First-principles data

Ni3ZnN (Pm-3m), B substituting for N, 1 in 8 by GGA-PBEsol => D(E) averaged from about 0.4 eV below to about 0.4 eV above E_F 0.713 states/eV per atom